compound; space group; method; Ni-site bond length averaged over the 4 nearest neighbours [angstrom]
NiAs2; C2/c; r2SCAN; 2.296